Calculated properties

Bi(0001) on Al-ended 211 MAX-type V<sub>2</sub>AlC(0001) by r²SCAN+rVV10 -> work of separation 0.790 J/m², contact angle 0 degrees, spacing 2.62 Å